Simulation summary

Q: What does DFT (PBEsol) give for hexagonal MgRh5 [P-62m] ((0001)-plane biaxial strain: +1%) (remark: without LO-TO splitting)?
A: The ω_max(Γ) is 313 cm^-1.

Task: estimate the DFT (r2SCAN) result for triclinic BaBO3 [P1] (at a pressure of 3 GPa) (remark: without LO-TO splitting).
Answer: ω_max(Γ) 1429 cm^-1

Task: estimate the PET-OMat-S (machine-learned potential) result for W5Cr [P4/mmm] (remark: without LO-TO splitting).
Answer: ω_max(Γ) 287 cm^-1

Task: estimate the DFT (PBEsol) result for rhombohedral CaCu4P2 [R-3m] ((0001)-plane biaxial strain: +0.5%) (remark: without LO-TO splitting).
Answer: ω_max(Γ) 292 cm^-1

Task: estimate the GAM result for ScAlN2 [R-3m] (at 5 GPa) (remark: without LO-TO splitting).
Answer: ω_max(Γ) 665 cm^-1

Q: What does DFT (r2SCAN) give for rhombohedral Ga4AlP3As2 [R3m] ((10-10)-plane biaxial strain: +3%) (remark: without LO-TO splitting)?
A: The ω_max(Γ) is 412 cm^-1.

Q: What does HSEsol give for hexagonal ScPt2Zn3 [P6/mmm] (remark: without LO-TO splitting)?
A: The ω_max(Γ) is 299 cm^-1.

Q: What does DFT (PBEsol) give for rhombohedral Li2Hg2PSb [R3m] (uniaxially strained by -1.5% along [1-100]) (remark: without LO-TO splitting)?
A: The ω_max(Γ) is 302 cm^-1.